CdS₂ (Pbca, orthorhombic) by the study of doping limits (r2SCAN+rVV10, against HSE06's band edges) → p-type doping limit relative to the valence band maximum -0.74 eV, EC − EF at the n-type doping limit 0.93 eV
Ni₇Pt (Fm3̄m, cubic), (111) slab by r2SCAN → adsorption energy E_ads of H at the r2SCAN level -0.75 eV, adsorption energy of OOH calculated with the r²SCAN functional 3.39 eV, r2SCAN adsorption energy of H relative to that of OOH -4.14 eV
Rb₂GdThO₃N (Pm, monoclinic) by r2SCAN+rVV10 → modulus of rigidity 45 GPa, modulus of elasticity 114 GPa
Y3Cu2Al9 (Immm), (031) surface by r2SCAN → γ_surf 1.4 J m⁻²
SrTh₁₃RuS₁₃ (R3, rhombohedral) by r2SCAN+rVV10 → V/N 24 Å^3/atom
Mg4ZnO5 (I4/m) by r2SCAN → D_calc 4.30 g/cm3, E_hull (compound itself excluded from the hull) 17 meV per atom, cohesive energy Ec 4.94 eV atom⁻¹
HfZrO4 (P21) by DD-RSH-CAM with spin-orbit coupling → theoretical DD-RSH-CAM minimum direct gap minus fundamental gap 0.06 eV
FeGe₁₆Si₆O₄₄(PO₄) (P1, triclinic), (11̄0) slab by r2SCAN (remark: may be polar) → γ_surf 1.3 J m⁻²
LiLaCdTeO6 (Pc) by HSEsol → ΔHf -2.0 eV atom⁻¹
CsRh₄Pd₆Zn₄As₄ (Cmmm, orthorhombic) by r2SCAN+rVV10 → V/N 17 Å^3/atom
InClF₂ (Cmcm, orthorhombic) by r2SCAN+rVV10 → theoretical band-gap energy 2.4 eV
CuPF₆ (R3̄, rhombohedral) by DD-r2SCANH with spin-orbit coupling → offset of the lowest direct gap above the band gap computed with DD-r²SCANH 0.00 eV
Sb₂OSe₂ (C2/m, monoclinic) by r2SCAN+D4 → D_calc 5.74 g/cm3, E_hull (compound itself excluded from the hull) 6 meV per atom
TlNiO₃ (Pnma, orthorhombic) by r2SCAN → ΔHf -0.9 eV atom⁻¹
BiMgZnVO₆ (P2₁/m, monoclinic) by DD-r2SCANH with spin-orbit coupling → theoretical band-gap energy 5.0 eV
Ti₂ZnN (P3̄m1, trigonal), (0001) slab by r2SCAN → work function 4.5 eV
In3GaO6 (Cm) by r2SCAN → bulk modulus B 134 GPa
monoclinic InSe (C2/m), interstitial H by r2SCAN+rVV10, against HSE06's band edges → donor level below the CBM 0.57 eV, acceptor level above the VBM 1.00 eV, depth of the deepest CTL from the closest band edge 0.57 eV, ΔE_form(H_i, q = +1) at the VBM 1.02 eV
LiB (R3̄m, rhombohedral) by r2SCAN+D4 → bulk modulus B 39 GPa [experiment: LiB (P63/mmc): bulk modulus 48 GPa]
SnGe₂ (P3̄m1, trigonal) by r2SCAN → bulk modulus B 58 GPa
BaCaO2 (R-3m) by r2SCAN → bulk modulus B 90 GPa
Lu₂FeCo₅B₂ (P4/mbm, tetragonal) by r2SCAN → ΔHf -0.3 eV atom⁻¹
In₁₂Ga₄BiP₁₅ (I4̄3m, cubic) by r2SCAN → V/N 25 Å^3/atom
LaAs₂ (P2₁/c, monoclinic) by PBEsol → D_calc 6.61 g/cm3, E_hull (compound itself excluded from the hull) -42 meV per atom, DOS at EF 0.04 per eV per atom [experiment: LaAs2 (high-temperature LaAs2 type (above 750 C), C2/c): density 6.389 g/cm³ (B2/b setting, gamma = 135.16 deg, X-ray diffraction)]